Simulation summary

HSE06 on r2SCAN geometries predicts that an H atom (neighbours Ga at 1.67 Å (which has 3 O), Zn at 1.77 Å (3 O); nearest O at 2.66 and 2.71 Å) at an O vacancy holding one H (charge -1; as H on metal; the missing O was bonded to 1 In, 1 Ga and 2 Zn; nearest metals Ga at 1.9 Å, Zn at 2.0 Å, Zn at 2.3 Å, In at 2.9 Å and Zn at 3.5 Å) in amorphous In-Ga-Zn oxide (In:Ga:Zn = 1:3:6) (remark: such values missed their lab check, which had only other elements; a learned potential made the glass; it may ionize in a larger cell; metals trap two of the electrons, and in HSE06 such forms are almost never as stable as charge +1) has a ²H C_Q of 0.057 MHz and a η_Q of 0.58. LAK on r2SCAN geometries predicts that an H atom (neighbours In at 1.92 Å (which has 5 O), In at 2.02 Å (5 O), In at 2.34 Å (5 O); nearest O at 2.64 and 2.82 Å) at an O vacancy holding one H (charge +1; as H on metal; the missing O was bonded to 3 In; nearest metals In at 2.0 Å, In at 2.0 Å, In at 2.2 Å, Ga at 3.5 Å and Zn at 3.7 Å) in amorphous In-Ga-Zn oxide (In:Ga:Zn = 3:1:2) (remark: such values missed their lab check, which had only other elements; a learned potential made the glass) has a ²H C_Q of 0.045 MHz and a η_Q of 0.59. r²SCAN gives an H atom (of a hydroxyl; nearest O at 0.987 and 1.90 Å; its O has Zn at 2.05 Å (which has 4 O), Zn at 2.05 Å (4 O), Zn at 2.15 Å (4 O)) at interstitial H (charge +1; as a hydroxyl; nearest metals Zn at 2.5 Å, Zn at 2.5 Å, Zn at 2.6 Å, Zn at 2.7 Å and Ga at 3.2 Å) in non-crystalline In–Ga–Zn oxide with [In]:[Ga]:[Zn] = 1:1:4 (remark: such values missed their lab check, which had only other elements; a learned potential made the glass) a ²H C_Q of 0.232 MHz and a η_Q of 0.02. LAK on r2SCAN geometries predicts that an H atom (neighbours Ga at 1.54 Å (which has 3 O); nearest O at 2.35 and 2.64 Å; H at 2.21 Å) at an O vacancy holding two H (charge 0; as two H on metals; the missing O was bonded to 1 In and 2 Ga; nearest metals Ga at 1.9 Å, Ga at 2.0 Å, In at 2.2 Å, In at 3.5 Å and Ga at 3.7 Å) in amorphous indium-gallium oxide (1:1 In:Ga) (remark: such values missed their lab check, which had only other elements; a learned potential made the glass) has a ²H C_Q of 0.090 MHz and a η_Q of 0.14. HSE06 on r2SCAN geometries predicts that an H atom (neighbours In at 1.82 Å (which has 4 O), In at 2.11 Å (5 O); nearest O at 2.71 and 2.85 Å) at an O vacancy holding one H (charge +1; as H on metal; the missing O was bonded to 2 In and 1 Zn; nearest metals In at 1.7 Å, In at 2.4 Å, Ga at 3.1 Å, Zn at 3.3 Å and In at 3.6 Å) in amorphous InGaZnO4 of low density (4.75 g/cm³) (remark: such values missed their lab check, which had only other elements; a learned potential made the glass) has a ²H C_Q of 0.039 MHz and a η_Q of 0.63. LAK on r2SCAN geometries predicts that an H atom (neighbours Ga at 1.67 Å (which has 4 O), In at 1.79 Å (5 O); nearest O at 2.35 and 2.44 Å) at interstitial H (charge -1; as H on metal; nearest metals Ga at 1.7 Å, In at 1.8 Å, Zn at 2.7 Å, In at 3.2 Å and In at 3.3 Å) in non-crystalline In–Ga–Zn oxide with [In]:[Ga]:[Zn] = 3:1:1 (remark: such values missed their lab check, which had only other elements; a learned potential made the glass; usually not the lowest form at this charge) has a ²H C_Q of 0.107 MHz and a η_Q of 0.05. HSE06 on r2SCAN geometries predicts that an H atom (neighbours In at 1.72 Å (which has 4 O); nearest O at 2.57 and 2.69 Å; H at 2.10 Å) at an O vacancy holding two H (charge +2; as one H on metal and a hydroxyl; the missing O was bonded to 2 In and 2 Zn; nearest metals In at 2.0 Å, Zn at 2.5 Å, In at 2.8 Å, Zn at 3.1 Å and Zn at 3.5 Å) in non-crystalline In–Ga–Zn oxide with [In]:[Ga]:[Zn] = 1:1:2 (remark: such values missed their lab check, which had only other elements; a learned potential made the glass) has a ²H C_Q of 0.066 MHz and a η_Q of 0.02. LAK on r2SCAN geometries predicts that an H atom (neighbours Ga at 1.52 Å (which has 3 O); nearest O at 2.15 and 2.50 Å) at an O vacancy holding one H (charge -1; as H on metal; the missing O was bonded to 2 In and 2 Ga; nearest metals In at 1.5 Å, Zn at 1.7 Å, In at 2.3 Å, Ga at 2.8 Å and Ga at 3.7 Å) in non-crystalline In–Ga–Zn oxide with [In]:[Ga]:[Zn] = 4:2:3 (remark: such values missed their lab check, which had only other elements; a learned potential made the glass; metals trap two of the electrons, and in HSE06 such forms are almost never as stable as charge +1) has a ²H C_Q of 0.090 MHz and a η_Q of 0.01.